Calculated properties

Compound, Symmetry, Case, Theory, Remark, Result
Sn3Ge4Si3, Imm2, +1.5% biaxial strain in the (001) plane, N12, -, density of states within about 0.2 eV of the Fermi level 0.020 states/eV per atom
RuNi3Cu3, I4mm, -, r2SCAN, -, density of states within about 0.2 eV of the Fermi level 0.843 states/eV per atom; spin polarisation near the Fermi level -37.57 %; largest spin moment on one atom 0.760 μB
AuAg4In, Cmmm, -, AM05, -, density of states within about 0.2 eV of the Fermi level 0.281 states/eV per atom
Sr₂CdPd₄Sb₃, "P-4m2, no. 115", -, vdW-DF-cx, doubtful, density of states within about 0.2 eV of the Fermi level 0.430 states/eV per atom
BaSbAs, "P2₁/m, no. 11", uniaxial [001] strain of +1%, TPSS, doubtful, density of states within about 0.2 eV of the Fermi level 0.318 states/eV per atom
ScC₂, "C2/m, no. 12", -, PBEsol, -, density of states within about 0.2 eV of the Fermi level 0.108 states/eV per atom
Co₂Pt₂Rh₃, "R3m, no. 160", keeping the Co₂Pt₂Cu₃ lattice, GAM, -, density of states within about 0.2 eV of the Fermi level 1.295 states/eV per atom; spin polarisation near the Fermi level -13.85 %; largest spin moment on one atom 1.993 μB
Pd₄Ag₃Al, "I4/mmm, no. 139", keeping the Pd₄Zn₃Al lattice, r2SCAN, -, density of states within about 0.2 eV of the Fermi level 0.225 states/eV per atom
InCo₂AsP, "Fmm2, no. 42", keeping the MgCo₂AsP lattice, PBEsol, -, density of states within about 0.2 eV of the Fermi level 0.701 states/eV per atom
Cu₄Ag₃Sn₃, "P3m1, no. 156", ε_biax = -3% in the (0001) plane, MS-PBEl, -, density of states within about 0.2 eV of the Fermi level 0.360 states/eV per atom
Nb₂PtAl₃, "R-3m, no. 166", -, PBEsol+SOC, -, density of states within about 0.2 eV of the Fermi level 0.506 states/eV per atom
NiSe2, P-3m1, -, LDA, -, density of states within about 0.2 eV of the Fermi level 0.459 states/eV per atom; mean Fermi velocity 5.633 10⁵ m/s